DFT results

Calculations on one impact of a neutral 25 eV Ne atom on rearranged form of bare β-Si3N4(0001) (incident along the normal, aimed at a point 0.1 Å from the highest Si atom, on a line that passes 0.10 Å from Si 0.6 Å below the top and 1.66 Å from N at the top, slab at 0 K, depths below the host's highest atom, negative above it) with r2SCAN molecular dynamics (remark: one trajectory, not a mean) yield a distance from the projectile to its nearest atom (at 35.7 fs) of 2.54 Å, a distance from the projectile to its nearest atom (at 45.1 fs) of 3.03 Å and a distance from the projectile to its nearest atom (at 54.4 fs) of 3.52 Å.